formula; space group; functional; result
HgRbAsSe3; No. 11; r²SCAN+rVV10; "4p orbital population per As atom (occupied states) 2.7; 4p orbital population per Se atom (occupied states) 4.7; mean energy of the filled selenium 4p states measured from the valence band edge -2.06 eV"
Ba2PO3N; No. 62; r²SCAN; volume per atom 16.0 Å3/atom
NpMnSr2O6; No. 14; r²SCAN+U shifted to the HSE06 gap; "long-wavelength index of refraction 2.30; electronic dielectric constant 5.27; optical constant n at 589 nm 2.58; Δn(λ → ∞) 0.010; birefringence at 589 nm 0.024; photon energy hν at the 1 per micron onset of direct absorption 2.40 eV"
Ni14ZnIn; Amm2; r²SCAN; "net magnetization 0.56 T; spin polarization of the density of states at the Fermi level -71 %"